Formula & Case & Method & Remark & Mean Bader net atomic charge on potassium [e] & Mean Bader net atomic charge on hafnium [e] & Mean Bader net atomic charge on oxygen [e] \\
\hline
tetragonal (P42/nmc) phase of HfO$_2$ doped with K on 6.25% of cation sites, with 4.69% of the O sites vacant for charge compensation & cell and ions relaxed to zero stress, single Hf$_{30}$K$_2$O$_{61}$ SQS cell & r2SCAN+rVV10 & the tetragonal cell is distorted, and is tetragonal only on average & 0.81 & 2.73 & -1.37 \\